First-principles data

| Formula | Space group | System | Functional | Remark | Result |
|---|---|---|---|---|---|
| BaSbAs | P2₁/m | - | DFT-PBEsol | - | near-Fermi-level density of states (DOS, window half-width ≈ 0.4 eV) 0.327 states/eV per atom |
| Zr₄MoIn₃ | P4/mmm | Ta_Zr (13-fold site), 1-in-16 replacement | WC | - | near-Fermi-level density of states (DOS, window half-width ≈ 0.4 eV) 0.657 states/eV per atom |
| UScS₃ | Cmcm | Sb_S (site 1 of 2), dopant: Sb, 5.56% | vdW-DF2 | - | near-Fermi-level density of states (DOS, window half-width ≈ 0.4 eV) 0.761 states/eV per atom; near-EF spin polarization 74.60 %; total magnetic moment per cell 14.69 μB; largest local magnetic moment (spin contribution) 2.394 μB |
| L10 AuCu | P4/mmm | Pb_Au, 1-in-16 replacement | GAM | doubtful: this method may have relaxed the cell to another structure than the given one | near-Fermi-level density of states (DOS, window half-width ≈ 0.4 eV) 0.293 states/eV per atom |